{"compound": "B (interstitial) at the CoSi2/3C-SiC coincidence interface ((111)∥(111), both Si-terminated)", "system": "Γ = 1/1.10 atoms/nm², 9:13 interface supercell, twisted by 13.9°, SiC lattice strained 1.5% and 1.5%", "method": "PBEsol", "remark": "not checked against measurements; an idealized interface, with no sites tried inside the SiC; it's nearly two separate defects in one place", "segregation energy from its most stable form, which pushes one Co off its site into an interstice, in bulk CoSi2 (negative if bound) (most stable site) [eV]": -1.15}
{"compound": "Ir(hfac)(CO)2 adsorbed on Ir(111) precovered with 7.4 Si per nm²", "system": "1.61 nm² cell, hfac: hexafluoroacetylacetonate", "method": "rev-vdW-DF2", "remark": "this method missed its lab check on clean surfaces; the surface itself rearranges", "adsorption energy (negative if bound) [eV]": -3.41, "change in adsorption energy from the clean surface (positive if weaker) [eV]": -0.56}
{"compound": "Si(100)-(2×1):Br with one Br per dimer Si atom", "system": "one impact of a neutral 75 eV Ar atom, θ = 0°, impact point 0.1 Å from the uppermost Si atom, impact parameter 0.77 Å to an Br at +2.1 Å and 0.10 Å to an Si at 0 Å relative to the top, Ts = 0 K, at the instant of maximum projectile force", "method": "r2SCAN molecular dynamics", "remark": "the total energy wasn't well conserved; one trajectory, not a mean", "kinetic energy of the projectile [eV]": 29.42}
{"compound": "the gas-phase ligand exchange HfH3I + SiH4 → HfH4 + SiH3I", "method": "ωB97X-D3(BJ)", "Hf-I distance (reacting bond in the first reactant) [Å]": 2.66, "Hf-I Mayer bond order (reacting bond in the first reactant)": 1.17, "Hirshfeld charge on the Hf in the first reactant [e]": 0.66, "Si-H distance (reacting bond in the second reactant) [Å]": 1.48, "Si-H Mayer bond order (reacting bond in the second reactant)": 0.96, "Hirshfeld charge on the Si in the second reactant [e]": 0.29}
{"compound": "initially bare Al(100), then modified (added F: 12.6 per nm²)", "system": "recoil ejection of F from the surface, kick along the outward normal to the F atom, which has 2 F-Al bonds to the surface and is outermost, 1.27 nm² cell at 0 K", "method": "r2SCAN+rVV10 on r2SCAN geometries", "remark": "the same calculation in r2SCAN missed its lab check on differences between elements' cohesive energies", "frozen-atom removal energy (to take neutral F far away with every atom frozen) [eV]": 8.00}
{"compound": "Ga-Zn-O in the amorphous phase (Ga:Zn at. ratio 5:1)", "system": "Ga atom (neighbours O at 1.81, 1.82 and 1.87 Å; nearest metal Ga at 2.80 Å; 1.83 Å from the defect) with the most spin in its sphere at an O vacancy with one H 2.5 Å away (charge 0; as H on metal; the missing O was bonded to 2 Ga and 1 Zn; the metals nearest to the vacant site are Ga at 1.7 Å, Ga at 1.8 Å, Zn at 2.4 Å, Ga at 2.9 Å and Ga at 3.1 Å)", "method": "r2SCAN", "remark": "a learned potential made the glass; this form is never the stable one in HSE06", "net s spin on the atom (in its PAW sphere) [electrons]": 0.060, "net p spin on the atom (in its PAW sphere) [electrons]": 0.103, "net d spin on the atom (in its PAW sphere) [electrons]": 0.014}
{"compound": "Si dangling bond (backed by two Si and one Ge) with added NH2 near the interface of SiO2 on Si0.5Ge0.5(001) strained to Si", "system": "in the Si0.5Ge0.5, 0.8 Å away from interface 2", "method": "HISS", "remark": "one site in one model; the site was built around H, so may be tight; a lower structure may be missing; its depth differs with its charge; not checked against measurements", "binding energy (positive if bound) relative to a free NH2 radical (charge 0 before and after) [eV]": 3.52, "binding energy (positive if bound) relative to a free NH2 radical (Fermi level at the VBM of Si0.5Ge0.5) [eV]": 3.52, "binding energy (positive if bound) relative to a free NH2 radical (Fermi level at mid-gap of Si0.5Ge0.5) [eV]": 3.52, "binding energy (positive if bound) relative to a free NH2 radical (Fermi level at the CBM of Si0.5Ge0.5) [eV]": 3.26}
{"compound": "h-BN-like GaN with 16.7% Sb substitution on the cation sublattice, layers constrained to be planar", "system": "fully relaxed, single Ga40Sb8N48 SQS", "method": "HSE06 on r2SCAN+rVV10 geometries", "remark": "not checked against measurements", "energy relative to the wurtzite phase [meV per formula unit]": 373.2}
{"compound": "antiparallel CdCl2/HfSe2 heterobilayer (CdCl2 on top) at the midpoint between the AbC AcB and AbC BaC stackings", "system": "sites labeled bottom to top, uppercase for anions and lowercase for cations, strained to the same lattice parameter", "method": "optB86b-vdW", "remark": "not checked against measurements; sensitive to the choice of valence shells", "energy relative to AbC AcB stacking [meV per unit cell]": 16.58, "interlayer spacing between the facing atomic planes [Å]": 3.182}
{"compound": "Ta", "space_group": "No. 229", "system": "Ag substituting for Ta at a ⟨100⟩ edge dislocation, ⟨100⟩(011) slip system, dislocation line along ⟨011⟩, one defect every 9.3 Å along the dislocation", "method": "PBEsol", "distance from Ag to its nearest atom (at the core) [Å]": 2.70, "Löwdin charge of Ag (at the core) [e]": 0.67, "distance of its best site from the core's centre [Å]": 1.6, "excess Voronoi volume of its best site in the clean core [%]": -3.0}
{"compound": "hydroxylated m-ZrO2(-111) slab with 4.5 bridge-bonded OH per nm² of surface", "system": "surface Zr atom (bonded to 6 O, and to N of the adsorbate; 1.5 Å below the adsorbate-free surface's top heavy atom) beside intact adsorbed trisilylamine, coverage 0.75 × 10¹⁴ cm⁻²", "method": "r2SCAN+rVV10", "shortest bond length Zr-O [Å]": 2.05, "longest bond length Zr-O [Å]": 2.32, "bond length Zr-N (to the adsorbate) [Å]": 2.50}
{"compound": "the aqueous cleavage of the Si-O bond of Si(CH=CH2)(CH3)2-OSiH3 (a cluster model of a silylated oxide or low-k film) by water", "system": "3 further explicit waters, in pure water, an alternative to the lowest path found, associative path", "method": "LC-ωPBE-D3(BJ)/SMD//B3LYP-D4", "remark": "this method missed its lab check", "Gibbs energy barrier at 25 °C (largest rise from the reactants or any minimum reached first) [kJ/mol]": 139.7}